First-principles data

r²SCAN predicts that HfZrGe₂ (hafnium zirconium germanide) (space group P4/mmm) has an average DOS within approximately ±0.2 eV of the Fermi level of 0.203 states/eV per atom and an average Fermi velocity of 4.791 10⁵ m/s.
GGA-PBEsol gives Sn₃Si₇ (tin silicide) (space group I-4m2) (P = 0.5 GPa) an average DOS within approximately ±0.2 eV of the Fermi level of 0.148 states/eV per atom.
GGA-PBEsol predicts that PtRhB₂ (platinum rhodium boride) (space group I-4m2) (P = 1.5 GPa) has an average DOS within approximately ±0.2 eV of the Fermi level of 0.479 states/eV per atom and an average Fermi velocity of 4.799 10⁵ m/s.
HSE12s gives ZrNbVN₃ (zirconium niobium vanadium nitride) (space group Cm) (same cell size and shape as TaNbVN₃) an average DOS within approximately ±0.2 eV of the Fermi level of 0.443 states/eV per atom.
HSE06 gives intermetallic ZnCu₅ (space group P4/mmm) an average DOS within approximately ±0.2 eV of the Fermi level of 0.239 states/eV per atom.
GGA-PBEsol gives intermetallic ScPd₂ZnGa₂ (space group P-3m1) an average DOS within approximately ±0.2 eV of the Fermi level of 0.525 states/eV per atom.
rSCAN predicts that HfV3N4 (space group Pmm2) has an average DOS within approximately ±0.2 eV of the Fermi level of 0.515 states/eV per atom.
HSE06 gives intermetallic YTiIrZn (space group F-43m) an average DOS within approximately ±0.2 eV of the Fermi level of 0.372 states/eV per atom and an average Fermi velocity of 3.555 10⁵ m/s.
HSE06 predicts that intermetallic HfZnBi (space group I4/mmm) has an average DOS within approximately ±0.2 eV of the Fermi level of 0.377 states/eV per atom.
vdW-DF3-opt1 gives TiW₂Nb₃C₃ (titanium tungsten niobium carbide) (space group R3) an average DOS within approximately ±0.2 eV of the Fermi level of 0.430 states/eV per atom.
HSE12+SOC gives Nb₂CSi (space group Pmm2) an average DOS within approximately ±0.2 eV of the Fermi level of 0.187 states/eV per atom and an average Fermi velocity of 3.441 10⁵ m/s.
GGA-PBEsol predicts that intermetallic Ca₂Rh₃Pd (space group R-3m) has an average DOS within approximately ±0.2 eV of the Fermi level of 0.878 states/eV per atom, a polycrystalline shear modulus in the Voigt-Reuss-Hill approximation of 58.11 GPa, a VRH-averaged elastic modulus E of 152.3 GPa, an elastic constant C11 of 217.2 GPa, an elastic constant C12 of 113.9 GPa and an elastic constant C13 of 79.82 GPa.
OFR2 predicts that ZrZnSi (space group P-6m2) has an average DOS within approximately ±0.2 eV of the Fermi level of 0.148 states/eV per atom.
r²SCAN gives Lu2SiS (space group R-3m) an average DOS within approximately ±0.2 eV of the Fermi level of 0.225 states/eV per atom and an average Fermi velocity of 5.257 10⁵ m/s.
HSE12s predicts that intermetallic V₆PtAl (space group Pm-3) has an average DOS within approximately ±0.2 eV of the Fermi level of 0.635 states/eV per atom.
r2SCAN-L gives TiPt₅P (titanium platinum phosphide) (space group P4/mmm) (+0.75% shear deformation between [110] and [001]) an average DOS within approximately ±0.2 eV of the Fermi level of 0.624 states/eV per atom, an E(ε) − E(0) of 0.137 meV/atom and a τ_shear of 0.371 GPa.